| compound | space group | system | functional | remark | substitution energy [eV] |
|---|---|---|---|---|---|
| Sr2Ru2O7 (strontium ruthenium oxide) | I41/amd | substitutional Se on the O site (next to 4 Sr), 1 of 28 replaced | MACE-MPA-0 (machine-learned potential) | - | 4.3 |
| bixbyite Y2O3 | - | substitutional vanadium on the Y site (site 1 of 2), 1 of 16 replaced | r2SCAN meta-GGA | doubtful | 3.9 |